Simulation summary

r²SCAN run on Pb3HfZr2O9 (P3m1), Bi substituting for Pb (site 3 of 3), 1 in 9 finished: cell length a = 5.896 Å, c-axis length = 7.293 Å, average of the 3 shortest interatomic distances from the doping site = 2.231 Å, ΔV/V (per-atom volumes) = 0.097 %
rev-vdW-DF2 run on Hf3Zr3TiN7 (I4mm), P substituting for N (site 5 of 7), 14.3% P finished: average DOS within approximately ±0.4 eV of the Fermi level = 0.364 states/eV per atom
PBEsol+DMFT run on Ti2In5 (#127) finished: largest persistent d-electron local moment in the paramagnet = 0.411 Bohr magnetons, maximum short-time (τ = 0) d-shell moment = 1.704 Bohr magnetons, quasiparticle mass renormalization = 1.389
HSE06 run on Sn3AsTe2 (I4/mmm), (110) surface, 6.1 Å film finished: computed energy gap = 0.00 eV